Simulation summary

| Formula | Symmetry | System | Functional | Remark | Result |
|---|---|---|---|---|---|
| hexagonal delafossite ScCuO₂ | - | -0.75% [0001] uniaxial strain | rigid-ion Morse (force field) | - | strain energy 1.063 meV atom⁻¹; uniaxial tensile stress (negative in compression) -3.594 GPa |
| tetragonal CaZnSe₂ | I4̄2d | - | WC | without LO-TO splitting | highest phonon wavenumber at q = 0 (without LO–TO splitting) 230 cm^-1 |
| tetragonal Gd₂CuO₄ | I4/mmm | -0.8% [100] uniaxial strain | HSE06 | - | largest local magnetic moment (spin contribution) 6.841 Bohr magnetons |
| monoclinic Ru₇Ni₃ | C2/m | - | HSE06 | - | calculated band-gap energy 0.00 eV |
| Co3Pt4Cu5 | P3m1 | - | r²SCAN | - | net magnetization 0.51 μ_B/atom |
| Ti3HfC4 | Cmmm | -3% biaxial strain in the (001) plane | r²SCAN | - | unit-cell edge length a 6.057 Å; lattice parameter b 8.565 Å; lattice constant c 3.179 Å; crystallographic density Dx 7.455 g/cm^3; average distance from each atom to its closest neighbor 2.131 Å; smallest first-neighbour distance of carbon 2.097 Å |
| tetragonal BaLaMn₂S₅ | P4/mmm | - | MACE-MPA-0 (machine-learned potential) | - | volume 23.1 Å3/atom |
| orthorhombic CsAgZnSe₂ | Cmme | - | r²SCAN | - | volume 29.4 Å3/atom |
| cubic Ba₂NbIrO₆ | Fm3̄m | - | r²SCAN | - | calculated Eg (direct) 1.621 eV |
| trigonal HfNbS₃Te | P3m1 | -0.75% [11̄00] uniaxial strain | rev-vdW-DF2 | - | calculated band-gap energy 0.00 eV |
| hexagonal CuCN | P6mm | - | PBEsol+D3(BJ) | doubtful: it relaxed to a cell whose proportions differ from the given one's by over 8% | effective mass of electrons 0.24 m₀ |
| monoclinic MgIn₂SeSTe₂ | Pc | - | MACE-MPA-0+D3(BJ) (machine-learned potential) | - | heat of formation -0.60 eV/atom |
| MnPt4Ni5 | P4/m | - | PBEsol | doubtful | net magnetization 0.00 μ_B/atom |
| triclinic C₁₀H₈Br₂Cl₂As₂Pt | P1̄ | - | r²SCAN | doubtful: it includes the strain energy of another functional's geometry | heat of formation -0.04 eV/atom |
| monoclinic HfZrTiN₃ | P2/m | - | PBEsol | - | volume 10.8 Å3/atom |
| monoclinic SrCaCu₄O₆ | P2₁/m | - | r²SCAN | - | crystallographic density Dx 5.041 g/cm^3; average distance from each atom to its closest neighbor 1.929 Å; unit-cell edge length a 3.593 Å; lattice angle β of the conventional cell 91.67 deg; avg. NN distance at the Sr site (6 neighbors) 2.526 Å |